| Formula | Symmetry | System | Method | Remark | Result |
|---|---|---|---|---|---|
| KNaTa₂O₆ | Amm2 | +1.5% biaxial strain in the (100) plane | PBEsol | - | lowest zone-center optical phonon frequency (negative if imaginary) 70.23 cm^-1; relative permittivity εr (electronic contribution, averaged over directions) 5.141; orientationally averaged refractive index in the long-wavelength limit 2.267 |
| WMoIrCu | Pmm2 | +2% uniaxial strain along [010] | PET-OMat-S (machine-learned potential) | - | average volume per atom 14.7 A^3/atom |
| CaZrN₂ | R3̄m | - | PBEsol | - | ΔEf -1.66 eV/atom |
| Mg₃Pd₄Hg₂ | P3̄m1 | - | optB86b-vdW | - | calculated band-gap energy 0.00 eV |
| V₆CrGe | Pm3̄ | -2.4% uniaxial strain along [001] | MACE-MPA-0 (machine-learned potential) | - | average volume per atom 12.8 A^3/atom |
| FeIrNiGa | F4̄3m | - | SevenNet-0 (machine-learned potential) | without LO-TO splitting | highest phonon wavenumber at q = 0 (without LO–TO splitting) 201 cm^-1 |
| Zr₂FeAu | Pmc2₁ | - | AM05 | doubtful: it includes the strain energy of another functional's geometry | ΔEf -0.34 eV/atom |
| MnCoGe | I4mm | - | PBEsol | - | average volume per atom 11.6 A^3/atom |